Computed values

- gallium occupying an arsenic lattice site near the interface of Al2O3 on As-terminated GaAs(001), 6.5 Å into the GaAs from interface 2, the lower As-terminated (001) face of GaAs against Al2O3, at a site bonded to 4 Ga: HSE (remark: one site in one model; this method missed its lab check) isotropic Ga-69 hyperfine coupling of the atom with the most spin (charge state +1) -73.6 MHz
- Si on Ga's site with added H near the interface of Si3N4 on the polar faces of GaN, 0.8 Å deep in GaN, interface 1, Ga-face (0001) GaN/Si3N4: HSE (remark: one site in one model; this method missed its lab check) isotropic Ga-69 hyperfine coupling of the atom with the most spin (charge state +1) 3466.9 MHz
- N vacancy near the interface of a SiO2 layer on the polar faces of GaN, 3.2 Å inside GaN from its N-polar (000-1) interface with SiO2 (interface 2), bonded to 4 Ga: HSE (remark: one site in one model; this method missed its lab check) isotropic Ga-69 hyperfine coupling of the atom with the most spin (charge state +2) 227.6 MHz
- an N vacancy near the interface of pseudomorphic Al0.5Ga0.5N on GaN(0001), 6.0 Å into the Al0.5Ga0.5N from interface 1, the Ga face, (0001), of GaN against Al0.5Ga0.5N, at a site bonded to 2 Al + 2 Ga: HSE (remark: one site in one model; this method missed its lab check) isotropic Ga-69 hyperfine coupling of the atom with the most spin (charge state 0) 1696.9 MHz